Within DFT (r2SCAN), monoclinic Ca2V2O7(O2) (C2/c) is found to have a pressure coefficient of the band gap dE_g/dP of -30.5 meV/GPa, a computed band gap volume deformation potential of 1.27 eV, a computed slope of the minimum direct gap vs. ln(V/V_0) of 1.18 eV, a log-log slope of magnetic moment versus volume of 0.02 and a bulk modulus −V(∂P/∂V) of 41.5 GPa.
Within r2SCAN+rVV10, monoclinic Ba2MgAl2Sb4 (C2/m) is found to have a pressure coefficient of the band gap dE_g/dP of -42.9 meV/GPa, a computed band gap volume deformation potential of 1.62 eV, a computed slope of the minimum direct gap vs. ln(V/V_0) of 1.57 eV and a bulk modulus −V(∂P/∂V) of 37.8 GPa.